According to RPBE//rev-vdW-DF2, Ir(CH$_{2}$CHCH$_{2}$)$_{2}$(CH$_{2}$CCH$_{2}$)* dissociation into Ir(CH$_{2}$CHCH$_{2}$)$_{2}$* and CH$_{2}$CCH$_{2}$* on Ir(211) (remark: the top lies below the separated reactants or products) has a transition-state energy relative to the adsorbed reactant of -0.03 eV.
At the r2SCAN+rVV10//rev-vdW-DF2 level, Mo(CH$_{3}$)F$_{4}$* dissociation into MoF$_{4}$* and CH$_{3}$* on Mo(110) (remark: the same calculation in rev-vdW-DF2 missed its lab check) shows a transition-state energy relative to the adsorbed reactant of 0.62 eV.